DFT results

* Si$_{0.75}$Ge$_{0.25}$(001)/SiO$_2$ interface with Si$_{0.75}$Ge$_{0.25}$ pseudomorphically strained to Si, Si dangling bond (backed by two Si and one Ge, a model of the Pb1 centre) near the interface, in the Si$_{0.75}$Ge$_{0.25}$, 1.0 Å away from interface 1: HSE06 (remark: one site in one model; one charge is only metastable; this method failed its lab check on Si and SiC) ε(+1/0) − E$_{VBM}$, Si$_{0.75}$Ge$_{0.25}$ -0.12 eV, thermodynamic transition level (+1/0), energy below the conduction band edge of Si$_{0.75}$Ge$_{0.25}$ 1.03 eV, thermodynamic transition level ε(+1/0) relative to the valence band maximum of amorphous SiO$_2$ 3.62 eV, energy from the +1/0 transition level up to the amorphous SiO$_2$ CBM 3.85 eV
* oxygen vacancy near the interface between a HfO$_2$/SiO$_2$ stack and Si$_{0.75}$Ge$_{0.25}$(001) strained to the silicon lattice, 0.1 Å from SiO$_2$/Si$_{0.75}$Ge$_{0.25}$ interface 1 on the upper (001) face of Si$_{0.75}$Ge$_{0.25}$, within the amorphous SiO$_2$: r²SCAN (remark: one site in one model; one charge is only metastable; the same calculation in HSE06 missed its lab check) ε(0/-1) − E$_{VBM}$, Si$_{0.75}$Ge$_{0.25}$ 2.49 eV, ε(0/-2) − E$_{VBM}$, Si$_{0.75}$Ge$_{0.25}$ 1.74 eV, ε(-1/-2) − E$_{VBM}$, Si$_{0.75}$Ge$_{0.25}$ 1.00 eV
* interstitial H near the strained-Si$_{0.75}$Ge$_{0.25}$/Si(001) interface (pseudomorphic), 4.1 Å into the Si from interface 1, bonded to 2 Si at charge +1, bonded to 1 Si at charge -1: TASK (remark: one site in one model; its depth differs with its charge; the same calculation in HSE06 missed its lab check) ε(+1/-1) − E$_{VBM}$, Si$_{0.75}$Ge$_{0.25}$ 0.40 eV